Simulation summary

* (111) surface of germanium with every outermost atom terminated by a single hydrogen atom, etch step (*Ge)3GeH + MeOH(g) → (*Ge)3Ge(OCH3) + H2(g) (MeOH replacing H), simulation cell of 1.25 nm²: rev-vdW-DF2//r²SCAN+rVV10 (remark: not checked against measurements) adsorption energy before reaction (negative if bound) -0.19 eV, reaction energy (from the separated reactants to the separated products) -0.19 eV, reaction energy (from the separated reactants to the adsorbed products, before desorption) -0.26 eV, desorption energy of the gaseous product 0.07 eV